First-principles data

## α-quartz O₂Si, (V_Si + V_O) complex, N↑ − N↓ equivalent to 1 μB at q = -1 and 0 μB at q = -2
HISS results
remark: it has rearranged away from the named sites; the carrier changes its orbital on the way; such barriers missed their lab check, and real ones can be far lower
classical electron-capture energy barrier from the crossing of the configuration-coordinate curves, initial charge -1: 1.31 eV
Marcus barrier height for electron trapping at the defect with charge -1: 1.28 eV
Marcus barrier for valence-band hole capture by the -2 charge state: 1.94 eV